ordered Al$_{1.75}$In$_{0.25}$NP [Cm]; GGA-PBE; mean atomic volume: 15.6 Å³/atom
TiMoN [Imma], (110) surface, 4.5 Å film; DFT-LDA; N(E) within ~0.2 eV of E$_{F}$: 0.975 states/eV per atom
Mo3CrN4 [P-6m2], neutral Cr-on-Mo antisite (site 1 of 2), 32-atom cell; GGA-PBE (remark: doubtful); avg. 1NN radial relaxation around the defect (+ outward, − inward): -0.034 Å; max. displacement of host atoms: 0.042 Å
vanadium disulfide (VS$_{2}$) [P-3m1], atomically thin sheet, layer count 2; DFT-LDA; N(E) within ~0.2 eV of E$_{F}$: 0.696 states/eV per atom